Calculated properties

Within r2SCAN, As5 In6 Sb1 (space group Cm) is found to have an average In-site bond length (4 nearest neighbors) of 2.733 angstrom.

Within PBEsol, ordered CuInTe1.5S0.5 (space group C2) is found to have an average In-site bond length (4 nearest neighbors) of 2.738 angstrom.

ordered InP0.8Sb0.2 (space group Cm) was studied in HSE06, where its average In-site bond length (4 nearest neighbors) equals 2.612 angstrom.